Simulation summary

Crystal, Symmetry, System, Method, Remark, Heat of formation [eV atom⁻¹], measured
Ca2ZrSnO6, #123, -, PBEsol, -, -2.70, -
MoCoSi4, R-3m, -, PBEsol, -, -0.33, -
Ti3Mo3Al2C4, P-3m1, -, SevenNet-l3i5 (machine-learned potential), -, -0.50, -
PTaC2, #156, -, PET-MAD-S 1.6 (machine-learned potential), doubtful: it relaxed to a cell whose proportions differ from the given one's by over 8%, 0.38, -
Al2NP, P3m1, -, LDA, -, -0.83, -
Sr2MgReS6, #225, relaxed from Fm-3m, r2SCAN, -, -1.19, -
double perovskite ScBa2TaO6, #225, "ordered, space group P4/mmm, 100% unlike pairs", PW91, -, -3.47, -
LaAlTa2O8, #5, -, MACE-MPA-0 (machine-learned potential), -, -3.12, -
Ru2CoRh, #25, -, r2SCAN, not the ground state; doubtful: it includes the strain energy of another functional's geometry, 0.11, -
LaB6, #221, -, r2SCAN, -, -0.63, formation enthalpy -400 kJ/mol (cubic hexaboride)
Re3Co3Pt2, #187, -, PBEsol, -, -0.03, -
Pt3NiGeSi3, Pm, -, RPBE, doubtful: it includes the strain energy of another functional's geometry, -0.53, -
Ca2Cu3O4Cl2, I4/mmm, -, SevenNet-0 (machine-learned potential), -, -1.52, -
SnBeSe2, #166, -, r2SCAN, -, -0.26, -
Hf2ZrMoN4, #10, -, PET-OMat-S (machine-learned potential), -, -1.44, -
Sr2HfTiO6, P4/mcc, -, SevenNet-0 (machine-learned potential), -, -3.29, -